## NHNH(ads) on Rh(111)
r2SCAN+rVV10//rev-vdW-DF2 results
remark: the same calculation in rev-vdW-DF2 missed its lab check; the slab's lower magnetic state isn't used
binding energy to the surface (negative if bound): -2.26 eV
formation energy referenced to gas-phase NH3 and H2: 1.32 eV

## AlMe3 adsorbed on amorphous Al2O3 with 7.2 OH per nm², not dissociated, surface concentration 0.90E14 cm-2
RPA+rSE@PBEsol//r2SCAN+rVV10 results
remark: not checked against measurements; one small patch, and a learned potential made the glass; counts from the monomer, though the vapour can be largely dimers; the surface is metastable, as it has a lower form; at best metastable, as a reacted form is lower in r2SCAN+rVV10; a bond of the surface opens
ΔE_ads (negative means binding): -1.80 eV